First-principles data

β-Si3N4(0001) with 6.0 NH2 and 6.0 NH per nm², band of the scissor of NH2 bonded to Hf and Si (2 modes per cell) at the reacting site after the step N-H* + N-Hf(NH2)3* → (N)2Hf(NH2)2* + NH3 (earlier: HfCl4 binds at N-H and loses Cl as HCl, then NH3 replaces the grafted group's Cl with NH2, releasing HCl (three times)), 1.5 nm² cell by DFT-PBEsol (remark: such values missed their lab check in r2SCAN+rVV10; the product may have lower forms) → intensity-weighted mean harmonic frequency 1491 cm^-1
(101)-oriented alpha-cristobalite SiO₂ with 4.9 Q3 Si-OH surface sites per nm², band of the rock of CH3 bonded to Al (the lower in wavenumber of 2 such; 2 modes per cell) at the reacting site after the step Hf-O-H* + AlMe3 → Hf-O-AlMe2* + CH4 (earlier: HfCl4 binds at O-H and loses Cl as HCl, then H2O replaces the grafted group's Cl with OH, releasing HCl (three times)), 1.6 nm² surface cell by r2SCAN+rVV10 (remark: such values missed their lab check in r2SCAN+rVV10; the product may have lower forms) → intensity-weighted mean harmonic frequency 607 cm^-1, harmonic freq. (deuterated, H → D) 466 cm^-1
4H-SiC, pair made of a Mg-on-Si substitution and the C self-interstitial, 4H polytype, charge +1, Cs symmetry, local vibrational mode: the 2nd highest of 8 by DFT-r2SCAN (remark: may lie within the host's longitudinal optical band) → harmonic vibrational frequency 992 cm^-1, harmonic frequency with ¹³C substituted for ¹²C at the defect C atom 988 cm^-1, harmonic frequency with ²⁶Mg replacing ²⁴Mg at the defect's Mg site 989 cm^-1, harmonic wavenumber for ¹²C → ¹³C isotopic substitution at a site 1.89 Å from the Mg atom of the defect 972 cm^-1
silicon (001) (clean, 2x1 reconstruction), band of the symmetric Ge-H stretch of GeH2 bonded to Ge (one mode per cell) at the reacting site after the step Ge2H6(g) → Ge2H5* + H* (at neighbouring atoms of two dimers in one row (bare Si and bare Ge)), 2.4 nm² surface cell by DFT-PBEsol (remark: the product may have lower forms) → harmonic frequency 2074 cm^-1
amorphous InGaZnO4 with 6.9 OH per nm², band of the Si-O stretch of O bonded to Ga and Si (mixed with the Ga-O stretch of O bonded to Ga and Si; one mode per cell) at the reacting site after the step O-H* + SiMe3(NMe2) → O-SiMe3* + HNMe2, 1.2 nm² cell by r2SCAN+rVV10 (remark: such values missed their lab check in r2SCAN+rVV10; one small patch, and a learned potential made the glass; the product may have lower forms) → harmonic frequency 1002 cm^-1
fully H-covered Ge(111) surface (one terminal H per first-layer Ge), band of the bend of GeH bonded to three Ge (10 modes per cell) at the reacting site before the step Ge-H* + MoO2Cl2 → Ge-MoO2Cl* + HCl, 1.2 nm² surface cell by DFT-PBEsol → intensity-weighted mean harmonic frequency 540 cm^-1
clean Ru(0001), band of the bend of CH bonded to two C and Ru (the 7th highest in wavenumber of 7 such; one mode per cell) at the reacting site after the step C5H5* → C5H4* + H* (earlier: Cp is adsorbed alone), 1.0 nm² surface cell by r2SCAN+rVV10 (remark: such values missed their lab check in r2SCAN+rVV10; the product may have lower forms) → harmonic frequency 704 cm^-1, harmonic freq. (deuterated, H → D) 511 cm^-1
MgO, pair made of a Ti-on-Mg substitution and a H interstitial defect, charge 0, C3v symmetry, local vibrational mode: the highest of 2, mainly a stretch of Ti-H by HSE06 at r2SCAN's lattice → harmonic vibrational frequency 2053 cm^-1
GaN, Na-on-Ga substitution, charge 0, Cs but nearly C3v symmetry, local vibrational mode: the 3rd highest of 4, in a phonon gap by RPBE at r2SCAN's lattice (remark: its lab check passed, but had no case like this) → harmonic vibrational frequency 489 cm^-1
HfO₂ (Pca2₁), pair made of a N-on-O substitution and a Si-on-Hf substitution, charge -1, at a 4-fold site of O, C1 symmetry, local vibrational mode: the 2nd highest of 3, mainly a stretch of O-Si by PBEsol at r2SCAN's lattice (remark: its lab check passed, but had no case like this; the structure may be metastable in r2SCAN) → harmonic vibrational frequency 814 cm^-1